Simulation summary

Ga dangling bond (backed by three N) with Ge in place of the Ga near the interface of Al2SiO5 on GaN(0001), at a depth of 0.8 Å in GaN, measured from interface 1 between its Ga face (0001) and Al2SiO5 / HISS (remark: one site in one model; a hybrid's energy for a metal is a doubtful reference; not checked against measurements) / passivation reaction energy (negative if exothermic) exchanging atoms with Ge and α-Ga (Fermi level at mid-gap of GaN) 1.5 eV